Simulation summary

compound  space group  theory  result  experiment
IrTeBr  P-3m1, trigonal  HSE06  computed band-gap energy 1.56 eV  -
PdVAsO6  P312  r2SCAN+U  heat of formation -1.48 eV atom⁻¹  -
Lu2MoO6  I41/acd  r2SCAN  net magnetization 0.00 μ_B/atom  -
CaFe3O5  Cmcm, orthorhombic  r2SCAN  heat of formation -1.99 eV atom⁻¹  -
KAsSeS  Cm  rev-vdW-DF2  net magnetization 0.00 μ_B/atom  -
Ni3PtZn4  I4/mmm, tetragonal  r2SCAN  heat of formation -0.35 eV atom⁻¹  -
Ba4(Se2)(SeH)2F4  I4/mmm  GW (G₀W₀@HSE06)  computed band-gap energy 4.00 eV  -
Cs2Te  P6_3/mmc, hexagonal  r2SCAN+rVV10  ρ 4.66 g/cm^3; ΔE vs. competing phases -161 meV atom⁻¹; atomization energy per atom 2.61 eV atom⁻¹  Cs2Te (Pnma): density 4.3 g/cm³ (pycnometric)